Computed values

Compound; Symmetry; Theory; Remark; Result
PtRb₂Se₂; #71; r2SCAN+rVV10; -; average volume per atom 28.8 A^3/atom
SnBeNaF₇; #14; r2SCAN+rVV10; without LO-TO splitting; highest-frequency Γ mode without LO–TO splitting 986 cm-1
InHgTeCl₃; #11; optB86b-vdW; -; "mass per unit volume 5.31 g cm⁻³; decomposition energy (negative if stable) 7 meV atom⁻¹"
Mn2AlB4; Immm; r2SCAN meta-GGA; -; "mass per unit volume 5.09 g cm⁻³; cohesive energy 5.23 eV per atom; electronic density of states at the Fermi level N(EF) 0.212 per eV per atom"